First-principles data

Q: What does DFT-LDA give for the (110) surface plane of HfNbC2 [P4/mmm] (6.9 Å thin film)?
A: The average DOS within approximately ±0.2 eV of the Fermi level is 0.274 states/eV per atom.

Q: What does DFT (PBEsol) give for the (001) surface plane of ZrGe (zirconium monogermanide) [Fm-3m] (16.2 Å thin film)?
A: The average DOS within approximately ±0.2 eV of the Fermi level is 0.211 states/eV per atom.

Task: estimate the DFT (PBE) result for the (10-10) surface of SnGe [P63/mmc] (10.1 Å film).
Answer: average DOS within approximately ±0.2 eV of the Fermi level 0.429 states/eV per atom

Task: estimate the DFT-LDA result for the (10-10) surface plane of Co2NiSi6 [P-3m1] (9.7 Å thin film).
Answer: average DOS within approximately ±0.2 eV of the Fermi level 0.423 states/eV per atom

Task: estimate the DFT (PBEsol) result for VNbC2 [P-6m2].
Answer: average DOS within approximately ±0.2 eV of the Fermi level 0.488 states/eV per atom and ⟨vF⟩ 4.353 10⁵ m/s

Q: What does r²SCAN+rVV10 give for the (001) surface plane of BaHgPb [C2/m] (18.3 Å thin film)?
A: The average DOS within approximately ±0.2 eV of the Fermi level is 0.349 states/eV per atom.

Q: What does r2SCAN meta-GGA give for AgSn2 [Fm-3m] (remark: doubtful)?
A: The average DOS within approximately ±0.2 eV of the Fermi level is 0.543 states/eV per atom and the ⟨vF⟩ is 10.36 10⁵ m/s.

Task: estimate the DFT (PBE) result for the (001) surface of rock-salt HfN [Fm-3m] (4.5 Å film).
Answer: average DOS within approximately ±0.2 eV of the Fermi level 0.474 states/eV per atom

Task: estimate the PBE+D3(BJ) result for the (010) surface of AgInSn [Cm] (10.6 Å film) (remark: doubtful).
Answer: average DOS within approximately ±0.2 eV of the Fermi level 0.382 states/eV per atom

Task: estimate the BLYP result for the (010) surface plane of TiTaSi4 [Amm2] (3.5 Å thin film).
Answer: average DOS within approximately ±0.2 eV of the Fermi level 0.950 states/eV per atom

Q: What does DFT (PBE) give for the (11-20) surface of RuRh [R-3m] (4.0 Å film)?
A: The average DOS within approximately ±0.2 eV of the Fermi level is 1.556 states/eV per atom.

Task: estimate the DFT (PBEsol) result for a slab cut parallel to the (001) plane of Mn2Fe3 (~13 Å thick ({310} of the parent cubic lattice), outermost Mn replaced by Pd).
Answer: average DOS within approximately ±0.2 eV of the Fermi level 1.164 states/eV per atom, spin polarization P close to the Fermi level 26.05 % and maximum atom-resolved spin moment 2.776 μ_B

Q: What does WC give for dhcp aluminium [P6_3/mmc]?
A: The average DOS within approximately ±0.2 eV of the Fermi level is 0.401 states/eV per atom and the ⟨vF⟩ is 13.00 10⁵ m/s.

Q: What does DFT-LDA give for the (101) surface plane of PtMn [P4/mmm] (8.9 Å thin film) (remark: not the ground state)?
A: The average DOS within approximately ±0.2 eV of the Fermi level is 0.556 states/eV per atom, the spin polarization P close to the Fermi level is 3.71 % and the maximum atom-resolved spin moment is 3.881 μ_B.

Q: What does WC give for a slab cut parallel to the (010) plane of TiGeSi (slab thickness of about 9 Å, indexed in the ordered cell, Ge atoms nearest the surface replaced with Pd)?
A: The average DOS within approximately ±0.2 eV of the Fermi level is 0.695 states/eV per atom.

Task: estimate the DFT (PBEsol) result for HfPtGe2 [Pmn2_1].
Answer: average DOS within approximately ±0.2 eV of the Fermi level 0.366 states/eV per atom